Simulation summary

DFT-HSE06 gives GeSi5 [I-4m2] (-0.8% uniaxial strain along [001]) a theoretical band gap of 1.0 eV.
DFT-HSE06 predicts that BaCu$_{2}$Te$_{2}$ [I4/mmm, #139] has a theoretical smallest direct gap of 0.854 eV.